When tetragonal BaCd3Ga [I4mm] is calculated with r2SCAN+rVV10, the calculated VBM–CBM gap is 0.00 eV.

We ran r2SCAN on monoclinic Sc5TiN6 [C2/m] and found that its calculated VBM–CBM gap is 0.00 eV.

When monoclinic Al35WN36 [Cm] is calculated with HSE06, the calculated VBM–CBM gap is 1.57 eV.

When K2Cd2O3 [P21/c] is calculated with DD-RSH-CAM with spin-orbit coupling, the calculated VBM–CBM gap is 3.07 eV.